Computed values

Within DFT-PBEsol, an adsorbed Ti monomer on compressively strained Rh(111) (1.5%, biaxial) is found to have a d_TS(ad–Rh), shortest, lowest-barrier hop of 2.20 Å, a vertical distance above the clean surface's outermost atom at the saddle of the minimum-barrier hop of 1.76 Å, a Bader charge in the transition state (TS) of the easiest hop of 1.15 e and a size of the adatom's Hirshfeld spin moment at the activated state of the easiest hop of 0.00 μB.